Computed values

Q: What does r2SCAN on HSE06 geometries give for In on Hf's site in HfO2 (space group Pca21) (charge -2, spin 1/2, about C1 symmetry, nucleus: O with 2 Hf at 2.03 Å and 1 In at 2.15 Å, 2.15 Å from the atom with the most spin) (remark: this charge is never the stable one; the electron may be partly the host's own)?
A: The quadrupolar coupling constant χ of oxygen-17 is 1.74 MHz and the spin-up minus spin-down electron count in the atom's Voronoi cell is 0.065 electrons.

Q: What does PBEsol on HSE06 geometries give for a Li dopant on a Zr site in m-zirconium(IV) oxide (charge -2, spin 1/2, about C1 symmetry, nucleus: O with 3 Zr at 2.05 to 2.20 Å, 2.72 Å from the atom with the most spin) (remark: this charge is never the stable one; the sign means little, as η is near 1)?
A: The quadrupolar coupling constant χ of oxygen-17 is -1.38 MHz.

Q: What does PBEsol on HSE06 geometries give for a Ge dopant on an Al site complexed with a Cl dopant on an O site in alpha-aluminum(III) oxide (charge +1, spin 1/2, about C1 symmetry, nucleus: O with 3 Al at 1.86 to 1.97 Å and 1 Ge at 2.21 Å, 2.21 Å from the atom with the most spin) (remark: this charge is never the stable one; the sign means little, as η is near 1)?
A: The quadrupolar coupling constant χ of oxygen-17 is -1.89 MHz.